Computed values

We ran PW91 on LiNa3H4 (Pm-3m) and found that its E_f is -0.22 eV per atom. When a sheet of 6H-CdI2 (P-3m1) (4 layers) is calculated with PBE+D3(BJ), the average nearest-neighbor distance is 2.999 Å, the thickness excluding van der Waals radii is 24.08 Å and the average spacing between adjacent layers is 6.870 Å. We ran GGA-PBE on a neutral vacancy on the Ti sublattice in TiZrSi2 (Pmc2_1) (vs. pure elements, 32 atoms/cell) (remark: doubtful: it includes the strain energy of another functional's geometry) and found that its formation enthalpy is 3.42 eV. In the lab, undoped SiC (β, sphalerite, F-43m) shows a band gap of 2.3 eV (298 K). We ran GGA-PBE on substitutional B on the Si site in 3C-SiC (1 out of 27) and found that its calculated maximum gap around the Fermi energy is 1.332 eV and its calculated gap between the highest occupied and lowest unoccupied levels is 0.000 eV. When CaY2Te3Se (Pm) is calculated with GGA-PBEsol, the harmonic average of the effective mass of holes over crystal directions is 0.298 m₀, the isotropic shear modulus μ (Hill approximation) is 24.20 GPa, the polycrystalline Young's modulus (Hill) is 59.84 GPa, the highest Gamma-point phonon wavenumber of the calculated cell is 209.4 cm⁻¹, the E_mix (ref. CaY2Te4 and CaY2Se4, both P2/m) is 5.085 meV per atom and the isotropic Poisson ratio (VRH) is 0.236. We ran vdW-DF-cx on the (100) surface of KLaTi2O6 (I-42m) (10.9 Å film) and found that its E_vac − E_VBM is 6.26 eV. Measurements on PbTe (cubic, Fm-3m) find an electron affinity of 4.6 eV (298 K). When the (110) surface plane of altaite (PbTe) (4.6 Å thick film) is calculated with WC, the EA is 3.72 eV. We ran GGA-PBEsol on In2GaAl3P3As3 (Cm) and found that its calculated minimum direct band gap is 1.253 eV. When the InSc5N6 (010) surface (Cmmm) (6.8 Å thick film) is calculated with PET-MAD-S 1.6 (machine-learned potential), the surface energy γ is 1.43 J/m^2. We ran GGA-PBEsol on substitutional Sn on the As site in HgKAs (P6_3/mmc) (with 12.5% tin) (remark: doubtful: the moment doesn't fit the electron count, so bands are partly filled on this k-mesh) and found that its net μ_spin per cell is 0.759 μ_B and its highest spin magnetic moment among all atomic sites is 0.079 μ_B. When ZrHf2Se5Te (Cm) is calculated with PBE+D3(BJ) (remark: doubtful), the DOS within ~0.2 eV of EF is 0.117 states/eV per atom. We ran HSE on the SnMgCS (11-20) surface (R3m) (3.8 Å thick film) and found that its calculated minimum direct band gap is 1.844 eV. We ran GGA-PBE on NiPtGe2 (Pmn2_1) and found that its V/N is 15.6 Å³/atom. In the lab, HgTe (F-43m) shows an ionisation energy of 5.5 eV (photoelectric threshold). We ran GGA-PBEsol on the (11-20) surface of wurtzite HgTe (P63mc) (9.2 Å film) and found that its E_vac − E_VBM is 5.06 eV. We ran LDA on the CoFe3B2 (110) surface (Fmm2) (5.4 Å thick film) and found that its total magnetic moment per atom is 1.16 μB/atom. We ran HSE06@PBE on the wurtzite GeC (10-10) surface (11.2 Å film with H-terminated surfaces) and found that its EA is 1.38 eV. We ran GGA-PBE on a thin film exposing the (111) face of PtFe3 (approximately 9 Å thick, with Mn on the outermost Fe sites) (remark: doubtful) and found that its DOS within ~0.2 eV of EF is 1.124 states/eV per atom and its DOS spin polarization near EF is -58.08 %. When a neutral vacancy on the vanadium sublattice in a sheet of V2ZrO6H2 (33 atoms per supercell) is calculated with GGA-PBE, the net μ_spin per cell is 1 μ_B and the highest spin magnetic moment among all atomic sites is 0.483 μ_B. We ran GGA-PBEsol on the w-InN (11-20) surface (7.1 Å thick film) (remark: doubtful: it includes the strain energy of another functional's geometry) and found that its surface energy γ is 1.38 J/m^2. Experiment gives In (tetragonal, In type, I4/mmm) a work function of 4.08 eV. When the In (10-11) surface (R-3m) (5.8 Å thick film) is calculated with RPBE, the work function Φ is 3.85 eV. We ran PBE+D3 on GaAlAsBi (R3m) and found that its DOS within ~0.4 eV of EF is 0.085 states/eV per atom. When Ga2CO (P3m1) is calculated with GGA-PBEsol, the bulk modulus B is 142 GPa. When rock salt YSb (Fm-3m) is calculated with LDA, the DOS within ~0.4 eV of EF is 0.157 states/eV per atom. We ran PET-OMat-S (machine-learned potential) on NiPtGeSi (Pmm2) and found that its isotropic shear modulus μ (Hill approximation) is 45.28 GPa, its polycrystalline Young's modulus (Hill) is 123.4 GPa, its isotropic Poisson ratio (VRH) is 0.362, its vL (polycrystal) is 4.496 km/s, its polycrystalline shear wave velocity is 2.090 km/s and its θD^el is 289.4 K.